DFT results

HSE predicts that Pb substituting for Mo in beta-MoGe2 [I4/mmm] (1 in 9) has a density of electronic states g(E) within roughly 0.4 eV on either side of the Fermi level of 0.246 states/eV per atom.
HSE predicts that SrTeO4(001) [Pbcn] (slab thickness = 7.6 Å) has a calculated direct band gap of 4.053 eV.
GGA-PBEsol gives Rh5Cu(110) [P4/mmm] (slab thickness = 5.7 Å) a calculated band gap Eg of 0.00 eV.
HISS gives the point defect P_{N} (site 4 of 5) in ScInAl2N4 [R-3m] (x_P = 3.12%) a calculated maximum gap around the Fermi energy of 2.479 eV and a calculated energy of the lowest unoccupied state relative to the highest occupied state of 2.479 eV.
HSE predicts that the point defect V_{In}^{×} (site 1 of 2) in CsInF3 [R-3] (30-atom simulation cell) has a calculated maximum gap around the Fermi energy of 2.345 eV and a calculated energy of the lowest unoccupied state relative to the highest occupied state of 0.000 eV.
HSE predicts that Sc substituting for Ti in TiSn3SSe7 [P3m1] (1 in 4) has a calculated maximum gap around the Fermi energy of 0.754 eV and a calculated energy of the lowest unoccupied state relative to the highest occupied state of 0.000 eV.
r²SCAN gives ZrNi5B2(100) [Immm] (slab thickness = 5.1 Å) a ⟨dNN⟩ of 2.065 Å, a slab thickness between the outermost nuclei of 3.478 Å and a shortest interatomic distance of 1.969 Å.
r²SCAN-L gives Ti3Pd3Ge2Si [P-62m] an E_f of -0.66 eV per atom.
DFT-LDA gives Na2TlPO4 [I-42m] (remark: doubtful) a hole effective mass mh* harmonically averaged over directions of 0.880 m_0.
DFT-LDA gives Pt substituting for Ni in Ca2NiWO6 [P21/c] (1 in 4) (remark: doubtful: the moment doesn't fit the electron count, so bands are partly filled on this k-mesh) a total spin moment ms of the cell of 5.691 Bohr magnetons and a largest local spin magnetic moment μ_spin of 1.491 Bohr magnetons.
r²SCAN predicts that W2NiIr3Co2 [Pm] has a bulk modulus of 335 GPa.
HSE gives the (11-20) surface of Sr2AuN [R3m] (7.6 Å film) a calculated direct band gap of 0.456 eV.
GGA-PBEsol gives Mo3MnAl2C2 [Cm] a net magnetization of 0.21 Bohr magnetons per atom.
HSE predicts that laurionite-type BaHOCl(010) (slab thickness = 7.1 Å) has an electron affinity χ of 0.92 eV.
GGA-PBEsol predicts that Sr6Te4SSe [C2/m] (remark: doubtful) has an electron effective mass of 0.37 m_0.
HSE predicts that the point defect V_{Nb}^{×} (14-fold site) in TiNb2As [P1] (32-atom supercell, elemental reference states) (remark: doubtful: it includes the strain energy of another functional's geometry) has a formation energy E_f of 3.46 eV.
evGW0@r²SCAN predicts that the point defect Pt_{Pd} in half-Heusler ZrPdGe (1 in every 16 substituted) has a calculated maximum gap around the Fermi energy of 1.067 eV and a calculated energy of the lowest unoccupied state relative to the highest occupied state of 1.067 eV.
HSE predicts that the point defect I_{Br} (site 1 of 3) in Nb2Tl5S4Br9 [Immm] (x_I = 5.56%) has a calculated maximum gap around the Fermi energy of 2.695 eV and a calculated energy of the lowest unoccupied state relative to the highest occupied state of 2.695 eV.
r²SCAN+SOC gives the point defect Hg_{Zn} in Sc3Cu2Zn3 [P-62m] (1 in every 9 substituted) a substitution energy of -0.37 eV.
r²SCAN predicts that the point defect V_{La}^{×} (site 1 of 3) in La5As4Bi [R-3m] (40-atom simulation cell) has a density of electronic states g(E) within roughly 0.4 eV on either side of the Fermi level of 0.440 states/eV per atom.
r²SCAN predicts that the point defect Cu_{Sb}^{×} in CuSbF6 [Fm-3m] (32-atom simulation cell) (remark: doubtful) has a density of electronic states g(E) within roughly 0.4 eV on either side of the Fermi level of 0.177 states/eV per atom, a spin polarisation in the vicinity of the Fermi level of -97.45 % and a total spin moment ms of the cell of 4 Bohr magnetons.
r²SCAN gives Sc substituting for Nb (4-fold site) in gamma-Nb4N3 [I4/mmm] (1 in 20) a density of electronic states g(E) within roughly 0.4 eV on either side of the Fermi level of 0.410 states/eV per atom.
rVV10 predicts that URh2Ge2 [P4/nmm] (remark: not the ground state) has a net magnetization of 0.44 Bohr magnetons per atom.
r²SCAN predicts that Ti2Ir2SiGe [P-6m2] has a mass density of 10.97 g/cm³, a ⟨dNN⟩ of 2.560 Å, a unit-cell edge length a of 4.210 Å, a c of 5.726 Å, a Ge–neighbour distance averaged over the 3 closest atoms of 2.431 Å and a Si–neighbour distance averaged over the 3 closest atoms of 2.431 Å.
r²SCAN predicts that the point defect Si_{Bi} in BiInO3 [Pnma] (1 in every 8 substituted) has a unit-cell edge length a of 6.057 Å, a lattice parameter b of 8.153 Å, a c of 5.595 Å, a mean distance between the dopant and its 3 nearest neighbours of 1.644 Å and a per-atom volume change ΔV/V0 of 0.529 %.
GGA-PBEsol gives ScFe2GeC [Cmcm] (remark: doubtful: it relaxed to a cell whose proportions differ from the given one's by over 8%) a Poisson's ratio (Voigt–Reuss–Hill average) of 0.336, an isotropic aggregate VP of 6.527 km/s, an isotropic aggregate VS of 3.246 km/s and a θD^el of 468.7 K.
GGA-PBEsol gives ScAl2In3N6 [P31m] a bulk modulus of 157 GPa.
r²SCAN predicts that HfTiSe4 [Imma] has an E_f of -1.40 eV per atom.
r²SCAN gives the point defect S_{O} (site 3 of 4) in BaGa4O7 [C2/c] (1 in every 14 substituted) a unit-cell edge length a of 13.56 Å, a lattice parameter b of 9.664 Å, a c of 5.799 Å, a mean distance between the dopant and its 2 nearest neighbours of 2.233 Å and a per-atom volume change ΔV/V0 of 2.460 %.
rMS-RPBEl predicts that a (110) film of Mn2FeGa (roughly 8 angstroms thick) has a density of electronic states g(E) within roughly 0.2 eV on either side of the Fermi level of 0.765 states/eV per atom, a spin polarisation in the vicinity of the Fermi level of 13.95 % and a largest local spin magnetic moment μ_spin of 3.315 Bohr magnetons.
HSE gives the point defect Cd_{Fe} in CaFeSbO5 [C2/c] (1 in every 4 substituted) a unit-cell edge length a of 6.795 Å, a lattice parameter b of 9.303 Å, a c of 7.427 Å, a mean distance between the dopant and its 4 nearest neighbours of 2.107 Å and a per-atom volume change ΔV/V0 of 2.292 %.
r²SCAN predicts that the point defect Sc_{Hf} in Hf2GaAl3 [R-3m] (1 in every 8 substituted) has a unit-cell edge length a of 5.258 Å, a c of 12.75 Å, a mean distance between the dopant and its 16 nearest neighbours of 3.114 Å and a per-atom volume change ΔV/V0 of 0.482 %.